First-principles data

crystal  symmetry  functional  calculated band gap [eV]
triclinic intermetallic La2Co  P-1  r2SCAN  0.00